First-principles data

compound & space group & theory & result \\
\hline
Sc3Pd2In4 & P-6 & RPA@r2SCAN & formation enthalpy -0.7 eV/atom \\
Ba2ZnGa & Imm2 & r2SCAN & volumetric mass density 5.386 g/cm3; average nearest-neighbor distance ⟨d$_{NN}$⟩ 3.014 Å; average of the 2 shortest interatomic distances from the Ga site 2.540 Å \\